Q: What does PBEsol give for MgCdSSe (#156) (under uniaxial strain of +1.2% in the [11-20] direction)?
A: The electron effective mass m* is 0.16 m0.

Task: estimate the MACE-MPA-0 (machine-learned potential) result for a 2D sheet of ReSSe.
Answer: ΔEf -0.38 eV per atom